{"compound": "surface step Ru(acac)3* → Ru(CH3C(O)CHC(CH2)O)(acac)2* + H* on a slab of Ru(10-15) carrying 5.9 preadsorbed Si atoms per nm²", "system": "1.69 nm² cell, acac: acetylacetonate", "method": "optB88-vdW//rev-vdW-DF2", "remark": "the same calculation in rev-vdW-DF2 missed its lab check on clean surfaces' barriers; it binds differently on the clean surface", "ΔE_TS relative to the clean surface (gas-phase reference for both) [eV]": 3.45}
{"compound": "splitting of surface-bound HI into hydrogen and iodine adatoms on the (110) face of molybdenum already carrying 2.9 (CH3)3CN per square nanometer", "system": "in-plane cell area 1.75 nm²", "method": "RPBE//rev-vdW-DF2", "remark": "the clean surface was searched harder than the layer; the saddle is mainly another motion than the bond's breaking; the clean surface's cell may differ in width; the clean surface's value is doubtful", "ΔE_TS relative to the clean surface (gas-phase reference for both) [eV]": 0.79}